First-principles data

CrPt2In (No. 123), -2.4% biaxial strain parallel to (001) by HSE06 (remark: doubtful: the run may have ended in a false, metastable or unconverged electronic or spin state) -> total magnetic moment per atom 0.0 μ_B/atom
Nb3SnS5Se3 (No. 156) by r2SCAN+rVV10 -> theoretical density 5.115 g/cc, mean NN distance 2.543 Å, lattice parameter along the a axis 3.514 Å, lattice constant c 24.12 Å, average Nb-site bond length (6 nearest neighbors) 2.520 Å
Hf2ZnAl (No. 47) by r2SCAN+D3(BJ)-ATM+SOC -> enthalpy of formation -0.3 eV/atom
Zn8AlGa (No. 12), -1.5% equibiaxial strain in (001), other strain components zero by HISS (remark: doubtful) -> E(ε) − E(0) 4.129 meV/atom
C2H6Zn (No. 14), at 2 GPa by HSE06+D3 -> computed minimum direct band gap 5.676 eV
SrVSb2 (No. 166), in the SrZrSb2 lattice by r2SCAN -> total magnetic moment per atom 0.4 μ_B/atom
Cd6BeS3Te4 (R3m), at 8 GPa by HSE06 -> lattice parameter along the a axis 4.134 Å, lattice constant c 72.73 Å, theoretical density 5.971 g/cc, mean NN distance 2.490 Å, shortest Be–neighbor distance in the first coordination shell 2.345 Å, longest center-to-vertex distance in the Be coordination polyhedron 2.466 Å
ZnAt2 (No. 122) by optB86b-vdW -> computed minimum direct band gap 1.873 eV
InSbSe3 (No. 36) by SevenNet-l3i5+D3(BJ) (machine-learned potential) -> volume per atom 26 Å3/atom
SrCd2As2 (No. 164), +1.6% axial strain along [0001] at fixed cross-section by TPSS -> E(ε) − E(0) 1.555 meV/atom, uniaxial stress (tension positive) 1.209 GPa
Fr2PdF5 (No. 123), +1% equibiaxial strain in (001), other strain components zero by r2SCAN -> electronic density of states near the Fermi level (within about 0.2 eV) 0.073 states/eV per atom, E(ε) − E(0) 0.004 meV/atom, avg. in-plane stress (+ = tension) 0.405 GPa
Mn5Ga2Pb (No. 119) by PET-OMat-S (machine-learned potential) (remark: not the ground state) -> enthalpy of formation 0.1 eV/atom
Ni2MnGa (No. 139) by PBEsol -> mean Fermi velocity ⟨vF⟩ 4.314 10⁵ m/s, highest spin magnetic moment among all atomic sites 3.203 μB, magnetocrystalline anisotropy energy (positive for an easy axis) -0.106 meV/atom, magnetocrystalline anisotropy constant K (K > 0 for an easy axis) -1.461 MJ/m³, orbital moment of the most magnetic element 0.024 μB; vs experimental value: Ni2MnGa (Fm-3m): ordered moment = 2.27 μB (for Mn, 230 K, Mn on Mn site); Ni2MnGa (tetragonal martensite): magnetic anisotropy constant = 0.117 MJ/m³ (single crystal, below 276 K)
Ge2SnSi3C6 (P1) by r2SCAN -> volume per atom 12 Å3/atom
Na4Si3Ge (No. 25), +0.5% biaxial strain parallel to (010) by PET-OMAD-S (machine-learned potential) -> volume per atom 24 Å3/atom
YPdMn (No. 51) by PET-OMat-S (machine-learned potential) (remark: not the ground state; doubtful: it relaxed to a cell whose proportions differ from the given one's by over 8%; without LO-TO splitting) -> highest-frequency Γ mode without LO–TO splitting 241 cm-1